PBE+U gives Li2CrO4 (Cmcm) (remark: doubtful) a conduction-band effective mass of 2.28 mₑ.
PBE gives LaInV2O8 (I-4m2, tetragonal) (in the unit cell of LaYV2O8) a conduction-band effective mass of 1.38 mₑ.
LDA gives ordered In0.5Ga0.5As (P-4m2, tetragonal) (in the unit cell of InGaP2) a conduction-band effective mass of 0.04 mₑ.
PBEsol predicts that Ga5AlP3As3 (Cm, monoclinic) has a conduction-band effective mass of 0.10 mₑ.
PBEsol gives CaPbSn2O6 (P4mm, tetragonal) (in the unit cell of CaPbTi2O6) a conduction-band effective mass of 0.33 mₑ.
TPSS gives ordered In0.25Ga0.75P (P3m1, trigonal) a conduction-band effective mass of 0.16 mₑ.
r²SCAN gives PbLa2HfO6 (P21/c) a conduction-band effective mass of 0.83 mₑ.
revTPSS predicts that CrMoO6 (P21/m, monoclinic) has a conduction-band effective mass of 1.56 mₑ.
PBE gives half-Heusler HfPtGe (F-43m, cubic) (remark: doubtful) a conduction-band effective mass of 0.26 mₑ.
PBE gives ordered In0.6Ga0.4P0.8As0.2 (R3m, rhombohedral) ([0001] axis strained uniaxially by +1.5%) (remark: doubtful: the gap is so narrow that the bands may be inverted) a conduction-band effective mass of 0.03 mₑ.
PBEsol predicts that Li2CdSiO4 (C2221, orthorhombic) ([001] axis strained uniaxially by +1.5%) has a conduction-band effective mass of 0.47 mₑ.
r²SCAN predicts that Na2NiAlF7 (Imma, orthorhombic) (remark: doubtful) has a conduction-band effective mass of 5.06 mₑ.